First-principles data

Au5CuSn6 [P-31m, trigonal]
functional: r²SCAN
cell length a: 7.487 Å
c-axis length: 5.499 Å
density ρ: 10.95 g/cc
average nearest-neighbor distance: 2.755 Å
shortest interatomic distance: 2.749 Å

Ni3AuSn6 [C2/m, monoclinic]
functional: r²SCAN
cell length a: 7.407 Å
cell length b: 4.274 Å
c-axis length: 12.77 Å
density ρ: 9.083 g/cc
average nearest-neighbor distance: 2.650 Å
average nearest-neighbor distance around Sn (CN = 4): 2.689 Å

CoNi5Si6 [Pmm2, orthorhombic]
functional: r²SCAN
cell length a: 2.967 Å
cell length b: 3.250 Å
c-axis length: 14.00 Å

LaScP [I4/mmm, tetragonal], substitutional Zr on the Sc site, 10% Zr
functional: r²SCAN
cell length a: 4.233 Å
c-axis length: 15.84 Å
mean distance between the dopant and its 8 nearest neighbours: 2.878 Å
relative change in volume per atom: -0.124 %

Ti5Te4 [I4/m], Mn substituting for Ti (12-fold site), 20% Mn
functional: PBEsol
cell length a: 9.847 Å
c-axis length: 3.758 Å
mean distance between the dopant and its 12 nearest neighbours: 2.807 Å
relative change in volume per atom: -1.964 %

Cs2Tl3Cl5 [C2/m, monoclinic]
functional: HSE06
cell length a: 16.81 Å
cell length b: 4.686 Å
c-axis length: 12.08 Å
density ρ: 4.544 g/cc
average nearest-neighbor distance: 3.220 Å
cell angle beta (conventional cell): 125.8 °

La2Zr2GeO9 [C2/m], N substituting for O (site 3 of 7), 1 in 18
functional: HSE06
cell length a: 17.56 Å
cell length b: 6.159 Å
c-axis length: 7.898 Å
d_avg (doped site to nearest atom): 1.816 Å
relative change in volume per atom: 0.768 %

Mn2ZrWO8 [Cmmm, orthorhombic]
functional: HSE06
remark: not the ground state
cell length a: 6.503 Å
cell length b: 7.101 Å
c-axis length: 6.008 Å
density ρ: 6.140 g/cc
average nearest-neighbor distance: 1.923 Å
shortest interatomic distance: 1.883 Å

Hf2Al2Si2C5 [R3m, rhombohedral], substitutional Pb on the Al site (3-fold site), 1 in 8
functional: r²SCAN
cell length a: 3.230 Å
c-axis length: 44.56 Å
mean distance between the dopant and its 3 nearest neighbours: 2.111 Å
relative change in volume per atom: 8.108 %

BaZn2O3 [Immm, orthorhombic]
functional: HSE06
cell length a: 3.519 Å
cell length b: 4.328 Å
c-axis length: 10.54 Å
density ρ: 6.543 g/cc
average nearest-neighbor distance: 2.141 Å
average nearest-neighbor distance around Ba (CN = 8): 2.817 Å

La10Sn4O3 [I4/mmm, tetragonal], substitutional Al on the Sn site (9-fold site), 1 in 8
functional: r²SCAN
cell length a: 5.012 Å
c-axis length: 37.08 Å
mean distance between the dopant and its 9 nearest neighbours: 3.432 Å
relative change in volume per atom: -0.293 %

MnC4N6 [P42/mnm], B substituting for C, 6.25% B
functional: HSE06
remark: not the ground state
cell length a: 7.119 Å
c-axis length: 7.402 Å
mean distance between the dopant and its 2 nearest neighbours: 1.327 Å
relative change in volume per atom: -1.529 %

TiCo4Cu [F-43m, cubic], substitutional Zn on the Cu site, 1 in 4
functional: PBEsol
cell length a: 6.511 Å
mean distance between the dopant and its 16 nearest neighbours: 2.745 Å
relative change in volume per atom: 0.248 %

ordered Mg0.5Cd0.25Zn0.25O [P3m1, trigonal], substitutional N on the O site (next to 1 Cd and 3 Zn), 1 in 16
functional: r²SCAN
cell length a: 3.315 Å
c-axis length: 10.79 Å
mean distance between the dopant and its 4 nearest neighbours: 2.012 Å
relative change in volume per atom: -0.297 %

Y8As3Te4Se [R-3m, rhombohedral]
functional: r²SCAN
cell length a: 8.385 Å
c-axis length: 21.21 Å

Ag6SiSO8 [I41/amd], Ge substituting for Ag (4-fold site), 1 in 12
functional: r²SCAN
cell length a: 6.936 Å
c-axis length: 18.41 Å
mean distance between the dopant and its 4 nearest neighbours: 2.400 Å
relative change in volume per atom: 2.026 %

La2NiIn10 [I4/mmm, tetragonal]
functional: r²SCAN
cell length a: 4.730 Å
c-axis length: 30.23 Å

Ti2TaMoCo8 [Pmm2], Hf substituting for Ti (next to 12 Co, 2 Ta and 2 Ti), 1 in 4
functional: r²SCAN
remark: doubtful
cell length a: 4.746 Å
cell length b: 4.764 Å
c-axis length: 6.733 Å
mean distance between the dopant and its 16 nearest neighbours: 2.851 Å
relative change in volume per atom: 1.213 %

Ge7SSe3Te3 [Cm], Al substituting for Ge (site 2 of 7), 1 in 28
functional: r²SCAN
cell length a: 7.648 Å
cell length b: 4.025 Å
c-axis length: 23.16 Å
mean distance between the dopant and its 6 nearest neighbours: 2.819 Å
relative change in volume per atom: -0.900 %

CaHfIr [P4/nmm], Ta substituting for Hf, 1 in 8
functional: r²SCAN
cell length a: 4.503 Å
c-axis length: 7.192 Å
mean distance between the dopant and its 4 nearest neighbours: 2.565 Å
relative change in volume per atom: -0.475 %

Hg5Zn2Se2Te5 [Cm], Cd substituting for Hg (site 5 of 5), 1 in 15
functional: PBEsol
cell length a: 7.687 Å
cell length b: 4.437 Å
c-axis length: 25.56 Å
mean distance between the dopant and its 4 nearest neighbours: 2.776 Å
relative change in volume per atom: -0.057 %

MgScRhIn3 [Pmma, orthorhombic], substitutional Hf on the Sc site, 1 in 4
functional: r²SCAN
cell length a: 8.782 Å
cell length b: 3.751 Å
c-axis length: 7.442 Å
mean distance between the dopant and its 11 nearest neighbours: 3.196 Å
relative change in volume per atom: -0.697 %

ordered Sn0.3125Ge0.25Si0.4375 [Pm, monoclinic], substitutional Al on the Ge site (site 2 of 4), 12.5% Al
functional: r²SCAN
cell length a: 7.171 Å
cell length b: 4.067 Å
c-axis length: 13.75 Å
mean distance between the dopant and its 4 nearest neighbours: 2.507 Å
relative change in volume per atom: -0.026 %

Ba2SrCl6 [P-62m, hexagonal], substitutional S on the Cl site (12-fold site), 1 in 36
functional: HSE06
cell length a: 8.058 Å
c-axis length: 4.509 Å
mean distance between the dopant and its 12 nearest neighbours: 3.410 Å
relative change in volume per atom: 0.236 %

BaCaZn [P4/nmm], Ag substituting for Zn, 1 in 8
functional: r²SCAN
cell length a: 3.909 Å
c-axis length: 14.23 Å
mean distance between the dopant and its 12 nearest neighbours: 3.533 Å
relative change in volume per atom: 0.140 %

Ca2IrPt3Al4 [P-4m2]
functional: r²SCAN
cell length a: 4.233 Å
c-axis length: 10.28 Å

ordered Ga0.25Al0.75Sb [Cm, monoclinic]
functional: PBEsol
cell length a: 7.500 Å
cell length b: 4.352 Å
c-axis length: 14.29 Å
density ρ: 4.542 g/cc
average nearest-neighbor distance: 2.660 Å
average nearest-neighbor distance around Ga (CN = 4): 2.658 Å

Pd2InSb [P-6m2, hexagonal], substitutional Ga on the In site, 1 in 8
functional: r²SCAN
cell length a: 4.085 Å
c-axis length: 5.541 Å
mean distance between the dopant and its 6 nearest neighbours: 2.626 Å
relative change in volume per atom: -1.021 %

rock-salt PbSe [Fm-3m, cubic]
functional: r²SCAN
cell length a: 6.179 Å
observed: a = 6.14 Å (cubic)

HfGa2Al3 [P-4m2, tetragonal]
functional: r²SCAN
cell length a: 4.028 Å
c-axis length: 6.578 Å
density ρ: 6.205 g/cc
average nearest-neighbor distance: 2.619 Å
average nearest-neighbor distance around Hf (CN = 12): 2.856 Å

YAl6 [P4/nbm, tetragonal]
functional: r²SCAN
cell length a: 5.862 Å
c-axis length: 7.861 Å

ZrPt3S2Se6 [P3m1]
functional: r²SCAN+D3(BJ)
cell length a: 3.692 Å
c-axis length: 21.57 Å